Computed values

compound, system, method, remark, mean phonon-defect scattering rate from the mass change alone (2 THz) [ns⁻¹], mean phonon-defect scattering rate from the mass change alone (3 THz) [ns⁻¹], mean phonon-defect scattering rate from the mass change alone (4 THz) [ns⁻¹], mean phonon-defect scattering rate from the mass change alone (6 THz) [ns⁻¹], mean phonon-defect scattering rate from the mass change alone (8 THz) [ns⁻¹], mean phonon-defect scattering rate from the mass change alone (12 THz) [ns⁻¹]
β-CSi, "Cr atom occupying a C lattice site (Cr_C), charge +1, 3 unpaired electrons, Cr relaxed off the site, like an interstitial beside a vacancy, no free-carrier scattering, 1e20 defects/cm³", HSE06 (partly with r2SCAN force constants) + T-matrix and Boltzmann transport, the same calculation in r2SCAN missed its lab check on dopants that give free carriers; leaves out scattering by the defect's spin or reorientation, 0.15, 0.88, 3.6, 44, 110, 41